Relaxed structures from a DFT study of interstitial Si in Bi3SbTe6 (R-3m)

They can include metastable forms and reference structures, such as a clean host or a free molecule. Learned potentials proposed many of the starting structures, and made any amorphous part.

A periodic cell (Bi18Sb6SiTe36, charge +2), relaxed in r2SCAN+rVV10:
61
Lattice="-4.3691 -2.5225 -10.4233 8.7383 5.045 -10.4233 0 -15.1351 0" pbc="T T T"
Bi 4.44 -0.069 -18.846
Sb 4.314 -7.564 -18.734
Te 2.103 -13.918 -17.231
Te 4.341 -10.032 -17.06
Te 2.208 -6.308 -17.038
Te 4.36 -2.544 -17.04
Te 4.38 2.529 -14.271
Te 2.253 -8.813 -14.215
Te 6.518 -8.77 -14.213
Te 4.359 -5.067 -14.227
Te 0.023 -5.048 -14.233
Te 6.603 -1.208 -14.215
Te -0.069 -12.774 -14.039
Te 2.009 -1.24 -14.04
Bi 2.25 -11.343 -12.464
Bi 6.568 -11.338 -12.514
Bi 0.041 -7.589 -12.515
Sb 4.393 -7.521 -12.536
Bi 6.556 -3.737 -12.515
Bi 4.407 0.05 -12.467
Bi -2.243 -11.314 -12.411
Bi -2.16 -3.878 -12.428
Bi 2.189 -3.85 -12.413
Sb -0.051 -0.029 -12.127
Te 4.374 -10.032 -10.524
Te 6.605 1.241 -10.525
Te 0.012 -10.112 -10.425
Te -2.166 -6.336 -10.423
Te 2.185 -6.305 -10.425
Te 6.536 -6.275 -10.426
Te 4.358 -2.5 -10.425
Te 2.185 1.262 -10.424
Te -2.235 -13.852 -10.323
Te -0.003 -2.578 -10.325
Sb 4.419 2.552 -8.724
Bi -0.038 -12.665 -8.384
Bi 2.183 -8.761 -8.439
Bi 6.529 -8.731 -8.422
Bi 2.123 -1.269 -8.384
Bi 6.609 -1.298 -8.436
Bi -2.186 -8.875 -8.334
Sb -0.023 -5.092 -8.311
Bi 4.33 -5.022 -8.335
Bi -2.199 -1.273 -8.335
Te 2.365 -11.37 -6.81
Te 4.441 0.167 -6.808
Te -2.232 -11.404 -6.632
Te 4.347 -7.561 -6.618
Te 0.014 -7.546 -6.621
Te -2.148 -3.842 -6.638
Te 2.118 -3.799 -6.634
Te -0.008 -0.007 -6.579
Si 4.374 -12.602 -5.218
Te 0.009 -10.069 -3.808
Te 2.163 -6.306 -3.809
Te 0.028 -2.58 -3.789
Te 2.268 1.307 -3.618
Sb 0.056 -5.049 -2.114
Bi -0.069 -12.547 -2.006
Te 0 -7.567 -0.001
Te 0 0.001 -0.001

A periodic cell (Bi18Sb6SiTe36, charge +4), relaxed in r2SCAN+rVV10:
61
Lattice="-4.3691 -2.5225 -10.4233 8.7383 5.045 -10.4233 0 -15.1351 0" pbc="T T T"
Te 4.351 -5.042 -20.796
Sb 4.353 -7.343 -19.028
Bi 4.364 -0.11 -18.971
Te 4.372 -10.17 -17.087
Te 2.27 -6.32 -17.087
Te 2.27 1.312 -17.09
Te 4.33 -2.488 -17.019
Si 4.377 2.527 -16.357
Te -0.001 -5.04 -14.282
Te -0.019 -12.673 -14.167
Te 2.242 -8.814 -14.19
Te 6.532 -8.801 -14.202
Te 4.378 -5.111 -14.22
Te 2.118 -1.251 -14.167
Te 6.592 -1.219 -14.19
Te 4.345 2.51 -13.862
Sb 4.45 -7.592 -12.566
Sb -0.059 -15.167 -12.544
Bi -2.217 -11.314 -12.523
Bi 0.017 -7.546 -12.526
Bi -2.116 -3.795 -12.479
Bi 2.196 -3.832 -12.522
Bi 6.582 -3.779 -12.526
Bi 1.982 -11.24 -12.334
Bi 4.361 -0.232 -12.335
Bi 6.716 3.878 -12.344
Te 2.176 -13.877 -10.354
Te -2.181 -13.837 -10.42
Te 4.354 -10.092 -10.433
Te -0.07 -10.045 -10.403
Te -2.166 -6.33 -10.44
Te 2.18 -6.324 -10.374
Te 6.542 -6.278 -10.438
Te 4.372 -2.607 -10.404
Te -4.331 -2.5 -10.427
Te 0.034 -2.535 -10.422
Te 6.542 1.251 -10.433
Sb 0.188 -5.169 -8.611
Sb 4.158 2.401 -8.595
Bi 6.456 -8.777 -8.546
Bi -2.049 -1.182 -8.511
Bi -0.051 -12.582 -8.317
Bi 2.172 -8.883 -8.317
Bi -2.218 -8.767 -8.268
Bi 4.404 -5.105 -8.267
Bi 2.186 -1.319 -8.318
Bi 6.498 -1.243 -8.317
Te -2.292 -11.361 -6.669
Te 2.245 -11.429 -6.661
Te 0.032 -7.483 -6.664
Te 2.119 -3.869 -6.672
Te -2.251 -3.739 -6.665
Te 4.33 0.093 -6.659
Te 4.379 -7.619 -6.593
Te 0.01 0.005 -6.609
Te 0.008 -10.091 -3.858
Te 2.127 -6.261 -3.8
Te 0.011 -2.556 -3.781
Te 2.232 1.287 -3.787
Bi 0.026 -12.548 -2.055
Sb 0.016 -4.963 -2.143

A periodic cell (Bi18Sb6SiTe36), relaxed in r2SCAN+rVV10 with forces of up to 0.17 eV/Å left:
61
Lattice="-4.3691 -2.5225 -10.4233 8.7383 5.045 -10.4233 0 -15.1351 0" pbc="T T T"
Sb 4.38 -7.533 -18.859
Bi 4.393 0.018 -18.865
Te 2.242 -13.654 -17.205
Te 2.273 -6.325 -17.153
Te 4.372 -9.965 -17.137
Te 4.338 -2.488 -17.065
Te 4.379 -12.561 -14.294
Te 6.495 -8.749 -14.252
Te 4.367 -5.011 -14.329
Te -0.009 -12.71 -14.164
Te 2.221 -8.805 -14.204
Te 2.04 -1.235 -14.23
Te 6.607 -1.149 -14.249
Te -0.006 -5.174 -14.141
Bi 6.545 -3.745 -12.615
Bi -2.193 -11.334 -12.528
Bi 2.203 -11.347 -12.503
Bi 6.558 -11.315 -12.528
Sb 4.385 -7.565 -12.507
Bi -2.207 -3.852 -12.465
Bi 2.235 -3.81 -12.517
Bi 4.396 0.056 -12.522
Sb 0.018 -15.122 -12.353
Bi 0.002 -7.62 -12.435
Te 4.386 -9.919 -10.591
Te 2.185 -6.273 -10.452
Te 6.557 -6.185 -10.537
Te 4.373 -2.475 -10.498
Te 6.55 1.297 -10.505
Te -2.189 -13.861 -10.436
Te -0.024 -10.163 -10.416
Te -2.215 -6.342 -10.445
Te -0.026 -2.571 -10.436
Te 2.239 1.272 -10.408
Bi 2.162 -8.746 -8.481
Bi 6.581 -8.656 -8.507
Bi 2.081 -1.321 -8.474
Bi 6.589 -1.273 -8.453
Bi -2.177 -16.378 -8.423
Bi 0.003 -12.649 -8.43
Sb 4.514 -12.406 -8.413
Bi -2.225 -8.841 -8.394
Sb -0.036 -5.08 -8.403
Bi 4.36 -5.022 -8.434
Te -2.23 -11.394 -6.687
Te 2.276 -11.306 -6.745
Te -0.006 -7.538 -6.677
Te 4.362 -7.532 -6.689
Te 2.076 -3.873 -6.726
Te -2.133 -3.804 -6.703
Te 0.005 -0.017 -6.632
Te 4.302 -0.644 -6.503
Si 4.309 1.889 -5.848
Te 0.011 -10.064 -3.901
Te 2.136 -6.268 -3.803
Te 0.009 -2.578 -3.81
Te 2.268 1.267 -3.729
Bi -0.025 -12.556 -2.107
Sb 0.002 -5.031 -2.059
Te -0.006 -7.544 -0.066
Te -0.002 -15.1 -0.043

A periodic cell (Bi18Sb6SiTe36, charge +1, atomic moments summing to 0.6 μB), relaxed in r2SCAN+rVV10:
61
Lattice="-4.3691 -2.5225 -10.4233 8.7383 5.045 -10.4233 0 -15.1351 0" pbc="T T T"
Sb 4.327 -7.456 -18.882
Bi 4.409 -0.058 -18.785
Te 4.384 -9.859 -17.219
Te 2.243 -6.316 -17.081
Te 4.373 -2.525 -17.02
Te 2.293 1.322 -16.818
Te 5.365 3.097 -14.956
Si 3.283 1.894 -14.444
Te -0.189 -12.651 -14.183
Te 2.266 -8.845 -14.181
Te 0.029 -5.087 -14.227
Te 4.382 -5.136 -14.18
Te 2.06 -1.412 -14.184
Te 6.584 -1.187 -14.179
Te 6.59 -8.752 -14.092
Bi 2.076 -11.433 -12.607
Bi 4.245 -0.056 -12.608
Bi 0.023 -7.604 -12.472
Bi 6.537 -3.75 -12.473
Sb -0.063 -0.04 -12.465
Bi -2.265 -11.282 -12.442
Sb 4.387 -7.603 -12.412
Bi 2.207 -3.894 -12.442
Bi -2.097 -3.806 -12.416
Bi 6.699 3.866 -12.277
Te -2.125 -13.838 -10.415
Te -0.01 -10.096 -10.398
Te 4.355 -10.124 -10.427
Te 2.247 -6.397 -10.434
Te -2.184 -6.31 -10.4
Te 6.551 -6.308 -10.401
Te -4.297 -2.482 -10.382
Te 0.062 -2.499 -10.413
Te 4.363 -2.532 -10.399
Te 8.693 -2.426 -10.436
Te 6.519 1.265 -10.43
Te 2.235 1.288 -10.287
Sb 0.074 -5.144 -8.456
Bi -2.179 -8.845 -8.372
Bi 6.523 -8.767 -8.36
Bi 4.359 -5.034 -8.371
Bi -2.11 -1.222 -8.418
Sb 4.218 2.429 -8.44
Bi -0.045 -12.613 -8.328
Bi 2.203 -8.859 -8.345
Bi 2.164 -1.305 -8.329
Bi 6.536 -1.231 -8.347
Te -1.977 -3.89 -6.79
Te 0.019 -7.518 -6.653
Te -2.279 -11.367 -6.643
Te 2.229 -11.404 -6.639
Te 4.37 -7.564 -6.596
Te 2.121 -3.861 -6.644
Te -0.001 -0.005 -6.575
Te 4.342 0.06 -6.634
Te -0.016 -10.048 -3.804
Te 2.111 -6.251 -3.755
Te 0.089 -2.534 -3.667
Te 2.249 1.293 -3.716
Bi 0.027 -12.53 -1.994
Sb -0.02 -5.013 -1.987

A periodic cell (Bi18Sb6SiTe36, charge +3, atomic moments summing to 0.6 μB), relaxed in r2SCAN+rVV10:
61
Lattice="-4.3691 -2.5225 -10.4233 8.7383 5.045 -10.4233 0 -15.1351 0" pbc="T T T"
Sb 4.357 -7.393 -18.987
Bi 4.369 -0.098 -18.958
Te 4.387 -10.113 -17.133
Te 2.263 -6.335 -17.087
Te 2.243 1.294 -17.116
Te 4.324 -2.493 -17.016
Si 4.386 -12.601 -16.349
Te 0.006 -5.037 -14.289
Te -0.019 -12.679 -14.168
Te 2.252 -8.828 -14.198
Te 6.524 -8.808 -14.194
Te 4.382 -5.115 -14.228
Te 2.114 -1.247 -14.166
Te 6.587 -1.203 -14.197
Te 4.341 2.507 -13.828
Sb -0.037 -15.154 -12.509
Bi -2.218 -11.318 -12.513
Sb 4.426 -7.575 -12.546
Bi 0.023 -7.542 -12.535
Bi -2.116 -3.796 -12.487
Bi 2.194 -3.831 -12.511
Bi 6.586 -3.775 -12.532
Bi 1.986 -11.249 -12.328
Bi 4.357 -0.223 -12.327
Bi 6.709 3.874 -12.337
Te -2.162 -6.328 -10.452
Te 6.548 -6.278 -10.45
Te 2.18 -13.875 -10.36
Te -2.184 -13.821 -10.445
Te 4.349 -10.092 -10.425
Te -0.078 -10.041 -10.401
Te 2.179 -6.33 -10.396
Te 4.372 -2.615 -10.4
Te -4.324 -2.496 -10.425
Te 0.041 -2.547 -10.447
Te 8.717 -2.516 -10.398
Te 6.54 1.245 -10.424
Sb 0.144 -5.141 -8.565
Sb 4.203 2.428 -8.552
Bi -2.056 -16.321 -8.499
Bi 6.469 -8.78 -8.532
Bi -0.046 -12.591 -8.325
Bi 2.163 -8.872 -8.325
Bi -2.233 -8.774 -8.283
Bi 4.392 -5.116 -8.282
Bi 2.18 -1.313 -8.329
Bi 6.505 -1.255 -8.326
Te -2.29 -11.365 -6.67
Te 2.242 -11.421 -6.664
Te 0.013 -7.483 -6.664
Te 2.118 -3.865 -6.671
Te -2.2 -3.755 -6.711
Te 4.334 0.084 -6.662
Te 4.37 -7.624 -6.589
Te 0.011 0.002 -6.6
Te 0.009 -10.084 -3.865
Te 2.126 -6.258 -3.811
Te 0 -2.559 -3.773
Te 2.246 1.296 -3.776
Bi 0.026 -12.546 -2.063
Sb 0.022 -4.992 -2.122

A periodic cell (Bi18Sb6SiTe36, charge +4), relaxed in r2SCAN+rVV10:
61
Lattice="-4.3691 -2.5225 -10.4233 8.7383 5.045 -10.4233 0 -15.1351 0" pbc="T T T"
Sb 4.364 -7.301 -18.982
Bi 4.261 -0.003 -18.695
Te 4.379 -10.005 -17.423
Te 2.247 -6.339 -17.108
Te 2.06 -13.918 -17.045
Te 4.336 -2.533 -16.986
Si 4.351 -10.091 -14.936
Te -0.027 -12.692 -14.17
Te 4.365 -12.532 -14.239
Te 6.428 -8.855 -14.164
Te 2.274 -8.845 -14.165
Te -0.024 -5.081 -14.241
Te 4.385 -5.146 -14.181
Te 2.155 -1.243 -14.178
Te 6.558 -1.226 -14.182
Bi 2.194 -3.849 -12.562
Bi -2.223 -11.328 -12.526
Bi -2.157 -3.753 -12.515
Bi 6.595 -3.804 -12.53
Sb 0.023 -0.038 -12.5
Bi 2.043 -11.432 -12.328
Bi -0.2 -7.468 -12.275
Sb 4.368 -7.465 -12.264
Bi 4.354 -0.199 -12.263
Bi 6.628 3.726 -12.288
Te -2.156 -13.858 -10.463
Te 2.149 -13.89 -10.424
Te -0.04 -10.108 -10.426
Te 4.319 -10.106 -10.409
Te -2.232 -6.274 -10.44
Te 2.186 -6.313 -10.435
Te 6.519 -6.317 -10.441
Te 0.045 -2.568 -10.446
Te 4.376 -2.568 -10.441
Te 8.722 -2.464 -10.423
Te 6.547 1.247 -10.404
Te 8.725 5.026 -10.412
Bi 6.357 -8.944 -8.454
Bi -1.992 -1.376 -8.488
Sb -0.029 -5.07 -8.356
Sb 4.319 2.47 -8.369
Bi 0.029 -12.614 -8.297
Bi -2.237 -8.761 -8.323
Bi 2.125 -8.844 -8.346
Bi 4.339 -5.151 -8.278
Bi 2.191 -1.316 -8.337
Bi 6.517 -1.27 -8.327
Te -2.276 -11.365 -6.714
Te -2.121 -3.834 -6.682
Te 2.224 -11.386 -6.622
Te 4.329 -7.626 -6.569
Te -0.014 -7.508 -6.623
Te 2.115 -3.83 -6.641
Te -0.001 -0.038 -6.624
Te 4.346 0.057 -6.626
Te 2.226 -13.822 -3.757
Te 0.006 -10.137 -3.823
Te 2.108 -6.241 -3.764
Te -0.03 -2.571 -3.756
Sb -0.042 -5.002 -2.138
Bi 0.177 -12.517 -1.857

A periodic cell (Bi18Sb6SiTe36, charge +3, atomic moments summing to 0.6 μB), relaxed in r2SCAN+rVV10:
61
Lattice="-4.3691 -2.5225 -10.4233 8.7383 5.045 -10.4233 0 -15.1351 0" pbc="T T T"
Te 4.365 2.506 -20.837
Sb 4.367 -7.31 -18.989
Bi 4.286 -0.023 -18.715
Te 4.379 -9.996 -17.474
Te 2.07 -13.911 -17.061
Te 2.254 -6.355 -17.095
Te 4.335 -2.534 -16.977
Si 4.34 -10.096 -14.959
Te -0.028 -12.697 -14.179
Te 4.347 -12.587 -14.187
Te -0.011 -5.073 -14.241
Te 4.383 -5.143 -14.18
Te 2.154 -1.248 -14.183
Te 6.568 -1.22 -14.185
Te 2.223 -8.841 -14.121
Te 6.448 -8.837 -14.144
Bi -2.216 -11.33 -12.515
Bi -2.153 -3.76 -12.503
Bi 2.202 -3.841 -12.543
Bi 6.589 -3.797 -12.52
Sb 0.024 -0.035 -12.491
Bi 2.053 -11.433 -12.342
Bi -0.16 -7.488 -12.324
Sb 4.36 -7.479 -12.275
Bi 4.356 -0.155 -12.316
Bi 6.612 3.732 -12.309
Te -2.166 -13.862 -10.461
Te -0.054 -10.094 -10.406
Te 4.312 -10.112 -10.414
Te -2.221 -6.273 -10.418
Te 2.177 -6.312 -10.417
Te 6.522 -6.309 -10.442
Te 0.049 -2.573 -10.437
Te 4.377 -2.566 -10.42
Te 8.719 -2.448 -10.435
Te 2.161 1.223 -10.396
Te 6.542 1.244 -10.396
Bi 6.364 -8.94 -8.47
Bi -1.995 -1.369 -8.485
Sb 4.32 2.464 -8.366
Bi 0.017 -12.621 -8.323
Bi -2.232 -8.77 -8.34
Bi 2.124 -8.841 -8.343
Sb -0.036 -5.073 -8.338
Bi 4.335 -5.121 -8.294
Bi 2.189 -1.31 -8.342
Bi 6.513 -1.274 -8.318
Te -2.267 -11.368 -6.708
Te -2.136 -3.82 -6.662
Te 2.217 -11.392 -6.632
Te 4.339 -7.624 -6.582
Te -0.022 -7.519 -6.616
Te 2.117 -3.839 -6.62
Te 0.002 -0.026 -6.612
Te 4.342 0.056 -6.619
Te 2.23 -13.824 -3.753
Te 0.008 -10.126 -3.822
Te 2.111 -6.242 -3.766
Te -0.02 -2.56 -3.763
Sb -0.031 -4.991 -2.125
Bi 0.135 -12.536 -1.895

A periodic cell (Bi18Sb6SiTe36, charge +3, atomic moments summing to 0.6 μB), relaxed in r2SCAN+rVV10:
61
Lattice="-4.3691 -2.5225 -10.4233 8.7383 5.045 -10.4233 0 -15.1351 0" pbc="T T T"
Bi 4.455 -0.078 -18.849
Sb 4.327 -7.554 -18.732
Te 2.07 -13.936 -17.226
Te 4.342 -10.026 -17.065
Te 2.232 -6.308 -17.06
Te 4.369 -2.545 -17.045
Te 4.38 -12.604 -14.272
Te 2.247 -8.81 -14.226
Te 6.514 -8.772 -14.208
Te 0.021 -5.055 -14.226
Te 4.348 -5.082 -14.209
Te 6.605 -1.219 -14.225
Te -0.059 -12.785 -14.075
Te 2.005 -1.225 -14.072
Bi 2.256 -11.34 -12.475
Bi 0.042 -7.599 -12.509
Sb 4.379 -7.523 -12.541
Bi 6.548 -3.733 -12.509
Bi 4.414 0.056 -12.476
Bi 6.581 3.8 -12.519
Bi -2.245 -11.327 -12.412
Bi -2.16 -3.895 -12.422
Bi 2.175 -3.846 -12.41
Sb -0.043 -15.158 -12.13
Te 4.374 -10.06 -10.502
Te 6.583 1.25 -10.501
Te 0.013 -10.116 -10.425
Te -2.168 -6.333 -10.423
Te 2.185 -6.306 -10.424
Te 6.538 -6.279 -10.425
Te 4.357 -2.497 -10.424
Te 2.185 1.262 -10.425
Te -2.212 -13.863 -10.348
Te -0.003 -2.551 -10.347
Sb 4.413 2.545 -8.721
Bi -0.045 -12.669 -8.374
Bi 2.195 -8.765 -8.438
Bi 6.529 -8.713 -8.427
Bi 2.116 -1.271 -8.375
Bi 6.613 -1.283 -8.436
Bi -2.177 -8.879 -8.34
Sb -0.008 -5.089 -8.307
Bi 4.33 -5.012 -8.34
Bi -2.21 -1.277 -8.33
Te 2.367 -11.386 -6.777
Te 4.429 0.174 -6.774
Te -2.234 -11.394 -6.622
Te 4.349 -7.555 -6.622
Te 0.022 -7.529 -6.638
Te -2.144 -3.841 -6.643
Te 2.125 -3.8 -6.624
Te -0.009 -0.008 -6.578
Si 4.373 -12.606 -5.216
Te 0.001 -10.066 -3.804
Te 2.14 -6.303 -3.789
Te 0.028 -2.585 -3.784
Te 2.299 1.325 -3.622
Sb 0.044 -5.058 -2.118
Bi -0.084 -12.537 -2.002
Te 0 -7.567 -0.001
Te 0 0 0

A periodic cell (Bi18Sb6SiTe36), relaxed in r2SCAN+rVV10 with forces of up to 0.21 eV/Å left:
61
Lattice="-4.3691 -2.5225 -10.4233 8.7383 5.045 -10.4233 0 -15.1351 0" pbc="T T T"
Sb 4.257 -7.636 -18.908
Bi 4.356 0.049 -18.918
Te 4.321 -10.106 -17.135
Te 2.247 -6.351 -17.117
Te 4.398 -2.48 -17.116
Te 2.133 1.193 -17.115
Te -0.004 -12.585 -14.266
Te 0.017 -4.994 -14.339
Te 2.123 -1.197 -14.256
Te 4.392 2.522 -14.308
Te 2.255 -8.78 -14.23
Te 4.433 -5.13 -14.157
Te 6.603 -1.261 -14.157
Te 6.486 -8.892 -14.114
Sb -0.009 -15.093 -12.553
Bi -2.16 -3.777 -12.556
Bi 2.203 -11.358 -12.537
Bi -2.157 -11.309 -12.516
Bi 0.007 -7.508 -12.534
Bi 2.154 -3.738 -12.547
Bi 4.368 0.033 -12.523
Bi 6.549 3.734 -12.467
Sb 4.338 -7.644 -12.442
Bi 6.588 -3.767 -12.333
Te -2.158 -6.161 -10.573
Te 0.001 -2.398 -10.558
Te -2.189 -13.829 -10.488
Te 2.171 -13.839 -10.477
Te 0.006 -10.057 -10.515
Te 2.185 -6.275 -10.473
Te -4.317 -10.091 -10.386
Te 4.347 -10.138 -10.437
Te 6.539 -6.355 -10.424
Te 4.343 -2.505 -10.434
Te 6.531 1.207 -10.434
Sb 0.056 -4.895 -8.534
Bi -2.182 -16.361 -8.429
Bi 0.008 -12.621 -8.432
Sb 4.344 -12.618 -8.428
Bi 6.506 -8.869 -8.379
Bi 2.217 -8.791 -8.438
Bi -2.037 -8.65 -8.433
Bi 4.36 -5.046 -8.424
Bi 6.555 -1.279 -8.422
Bi 2.18 -1.203 -8.416
Te 0.087 -7.266 -6.816
Te -2.118 -3.787 -6.76
Te 0.007 -15.119 -6.654
Te 2.22 -11.349 -6.703
Te 2.127 -3.756 -6.73
Te 4.367 0.049 -6.675
Te 4.352 -7.559 -6.634
Te -2.329 -11.939 -6.536
Si -2.282 -9.424 -5.742
Te 2.254 -13.762 -3.872
Te -0.094 -10.08 -3.853
Te 2.124 -6.232 -3.807
Te -0.021 -2.606 -3.801
Bi 0.056 -12.621 -2.086
Sb 0.015 -5.021 -2.064
Te 0 -15.114 -0.043

A periodic cell (Bi18Sb6SiTe36, charge +3, atomic moments summing to 0.6 μB), relaxed in r2SCAN+rVV10:
61
Lattice="-4.3691 -2.5225 -10.4233 8.7383 5.045 -10.4233 0 -15.1351 0" pbc="T T T"
Sb 4.346 -7.551 -18.923
Bi 4.263 0.021 -18.783
Te 2.065 -13.872 -17.139
Te 4.336 -9.962 -17.137
Te 2.287 -6.315 -17.123
Te 4.33 -2.509 -17.039
Te 2.223 -8.803 -14.26
Te 0.044 -4.978 -14.302
Te 2.151 -1.166 -14.263
Te -0.031 -12.638 -14.211
Te 4.294 -12.537 -14.2
Te 6.477 -8.78 -14.205
Te 4.4 -5.061 -14.248
Te 6.58 -1.21 -14.195
Sb -0.003 -15.043 -12.633
Bi -0.006 -7.557 -12.615
Sb 4.406 -7.557 -12.622
Bi -2.223 -3.735 -12.614
Bi 2.273 -3.692 -12.591
Bi 4.343 0.084 -12.458
Bi -2.217 -11.34 -12.443
Bi 2.158 -11.291 -12.431
Bi 6.508 -11.326 -12.449
Bi 6.583 -3.789 -12.444
Te -2.187 -13.875 -10.457
Te 2.147 -13.862 -10.467
Te 4.333 -10.034 -10.457
Te 6.509 -6.289 -10.459
Te 6.554 1.283 -10.453
Te -0.04 -10.027 -10.441
Te -2.11 -6.231 -10.424
Te 2.079 -6.212 -10.417
Te -0.018 -2.605 -10.421
Te 4.36 -2.489 -10.444
Si -0.022 -5.014 -9.613
Sb 4.336 -12.581 -8.504
Bi -2.261 -16.319 -8.366
Bi -0.021 -12.6 -8.431
Bi -2.249 -8.876 -8.351
Bi 2.183 -8.87 -8.369
Bi 6.519 -8.798 -8.422
Bi 4.439 -5.001 -8.356
Bi 2.22 -1.161 -8.363
Bi 6.534 -1.234 -8.408
Sb -0.013 -5.013 -7.018
Te -2.268 -11.405 -6.716
Te 2.247 -11.38 -6.719
Te 4.369 0.153 -6.706
Te -0.021 -15.095 -6.647
Te 4.364 -7.546 -6.643
Te -0.028 -7.858 -6.452
Te -2.481 -3.609 -6.456
Te 2.483 -3.567 -6.425
Te 2.187 -13.802 -3.835
Te -0.003 -10.132 -3.773
Te 2.105 -6.29 -3.806
Te -0.07 -2.541 -3.815
Sb -0.069 -5.042 -2.188
Bi 0.002 -12.608 -2.005
Te -0.009 -7.519 -0.026
Te -0.006 -0.014 -0.021

A periodic cell (Bi18Sb6SiTe36, atomic moments summing to 1.2 μB), relaxed in r2SCAN+rVV10 with forces of up to 0.15 eV/Å left:
61
Lattice="-4.3691 -2.5225 -10.4233 8.7383 5.045 -10.4233 0 -15.1351 0" pbc="T T T"
Bi 4.377 0.023 -18.86
Sb 4.374 -7.544 -18.837
Te 2.19 -13.738 -17.22
Te 4.371 -9.982 -17.119
Te 2.282 -6.336 -17.145
Te 4.349 -2.502 -17.076
Te 4.372 -12.586 -14.316
Te 4.364 -5.068 -14.27
Te 6.603 -1.184 -14.254
Te -0.004 -12.709 -14.183
Te 2.224 -8.791 -14.217
Te 6.51 -8.763 -14.243
Te 0.01 -5.151 -14.192
Te 2.049 -1.237 -14.234
Bi 6.564 -11.327 -12.564
Bi 6.56 -3.736 -12.563
Bi -2.183 -11.335 -12.543
Bi 2.211 -11.343 -12.53
Sb 4.374 -7.553 -12.537
Bi -2.196 -3.839 -12.513
Bi 2.207 -3.816 -12.493
Bi 4.452 0.07 -12.48
Bi 0.006 -7.589 -12.44
Sb 0.018 -15.113 -12.33
Te -2.188 -13.869 -10.455
Te 4.381 -10.033 -10.491
Te -2.21 -6.318 -10.478
Te 2.198 -6.264 -10.473
Te 6.546 -6.221 -10.521
Te -0.043 -2.559 -10.457
Te 4.372 -2.489 -10.486
Te 6.554 1.29 -10.477
Te 2.219 -13.852 -10.439
Te -0.013 -10.144 -10.442
Sb 4.433 -12.435 -8.474
Bi 2.153 -8.747 -8.451
Bi 6.574 -8.688 -8.483
Bi 2.064 -1.296 -8.496
Bi 6.615 -1.274 -8.477
Bi -2.192 -16.379 -8.409
Bi -0.012 -12.618 -8.439
Bi -2.208 -8.818 -8.409
Sb -0.025 -5.066 -8.394
Bi 4.371 -5.028 -8.412
Te 2.256 -11.286 -6.774
Te -2.231 -11.376 -6.699
Te -0.016 -7.519 -6.672
Te 4.35 -7.548 -6.656
Te -2.111 -3.805 -6.693
Te 2.088 -3.848 -6.736
Te -0.001 -15.13 -6.648
Te 4.322 -0.54 -6.569
Si 4.366 1.886 -5.604
Te -0.007 -10.059 -3.885
Te 2.139 -6.261 -3.817
Te -0.001 -2.587 -3.843
Te 2.281 1.306 -3.783
Bi -0.051 -12.524 -2.052
Sb 0.018 -5.041 -2.095
Te -0.008 -15.104 -0.059
Te 0.012 -7.552 -0.073

A periodic cell (Bi18Sb6SiTe36, charge +3, atomic moments summing to 0.6 μB), relaxed in r2SCAN+rVV10:
61
Lattice="-4.3691 -2.5225 -10.4233 8.7383 5.045 -10.4233 0 -15.1351 0" pbc="T T T"
Bi 4.608 -0.083 -18.913
Sb 4.39 -7.5 -18.777
Te 2.18 -13.875 -17.471
Te 4.416 -9.971 -17.097
Te 2.28 -6.313 -17.054
Te 4.405 -2.482 -17.015
Si 2.188 1.257 -14.955
Te 2.319 -8.792 -14.185
Te 6.55 -8.803 -14.18
Te 4.396 -5.085 -14.182
Te 0.084 -5.024 -14.247
Te 6.655 -1.168 -14.19
Te 4.344 2.507 -14.228
Te 0.045 -12.663 -14.126
Te 2.161 -1.2 -14.126
Bi 0.085 -7.568 -12.545
Sb 4.457 -7.54 -12.489
Bi -2.108 -3.807 -12.505
Bi 6.596 -3.715 -12.548
Sb -0.099 -15.19 -12.317
Bi -2.287 -11.245 -12.325
Bi 2.23 -11.231 -12.325
Bi 2.231 -3.935 -12.324
Bi 4.501 -0.024 -12.326
Bi 6.707 3.869 -12.316
Te -4.32 -2.498 -10.463
Te -2.169 -13.861 -10.421
Te 0.034 -10.056 -10.405
Te 4.403 -10.057 -10.424
Te -4.351 -10.03 -10.417
Te -2.075 -6.325 -10.435
Te 2.248 -6.323 -10.416
Te 6.594 -6.204 -10.437
Te 0.024 -2.521 -10.42
Te 4.42 -2.513 -10.408
Te 2.185 1.258 -10.412
Te 6.602 1.269 -10.423
Bi 6.603 -8.579 -8.492
Sb 4.206 2.426 -8.543
Bi -0.021 -12.611 -8.351
Sb 0.074 -5.068 -8.353
Bi 2.18 -1.284 -8.351
Bi 2.221 -8.862 -8.294
Bi -2.183 -8.822 -8.321
Bi 4.376 -5.049 -8.322
Bi -2.11 -1.221 -8.325
Bi 6.545 -1.218 -8.294
Te 2.274 -11.418 -6.656
Te -2.055 -3.806 -6.677
Te 4.359 0.11 -6.655
Te -2.207 -11.364 -6.617
Te 4.426 -7.557 -6.594
Te 0.045 -7.49 -6.627
Te 2.163 -3.796 -6.616
Te 0.029 0.01 -6.576
Te 0.061 -10.029 -3.826
Te 2.166 -6.264 -3.753
Te 0.022 -2.54 -3.761
Te 2.263 1.299 -3.733
Bi 0.022 -12.54 -2.084
Sb 0.068 -4.984 -2.067
